RPBE predicts that a single Ru adatom at a B step (with a triangular microfacet) of Au(111) (remark: a lower site may have been missed; the adatom is metastable, as it's lower once it enters or rearranges the surface) has a total-energy difference, adatom at the base of the step minus adatom on the terrace of -0.774 eV. RPBE predicts that a single Ir adatom at a B step (with a triangular microfacet) of Ag(111) (remark: the adatom is metastable, as it's lower once it enters or rearranges the surface; functionals disagree on its spin) has a total-energy difference, adatom at the base of the step minus adatom on the terrace of -0.828 eV. GGA-PBEsol gives a single manganese adatom at the B-type step edge, with its triangular microfacet, on magnesium (0001) a total-energy difference, adatom at the base of the step minus adatom on the terrace of -0.871 eV. GGA-PBEsol predicts that a single Ag adatom at a close-packed step on the Rh(100) surface has a total-energy difference, adatom at the base of the step minus adatom on the terrace of -0.309 eV. RPBE predicts that one Sb adatom at the A step of Pt(111), the step with a square microfacet has a total-energy difference, adatom at the base of the step minus adatom on the terrace of -0.615 eV. r2SCAN+rVV10 gives one Ta adatom at the A step of Al(111), the step with a square microfacet (remark: the adatom is metastable, as it's lower once it enters or rearranges the surface) a total-energy difference, adatom at the base of the step minus adatom on the terrace of -1.663 eV. RPBE gives a single Au adatom at an A step (with a square microfacet) of Zn(0001) a total-energy difference, adatom at the base of the step minus adatom on the terrace of -0.725 eV. r2SCAN+rVV10 predicts that a single Mo adatom at a close-packed step on the Nb(110) surface (remark: the adatom is metastable, as it's lower once it enters or rearranges the surface; the slab's magnetism may be an artefact) has a total-energy difference, adatom at the base of the step minus adatom on the terrace of -1.151 eV.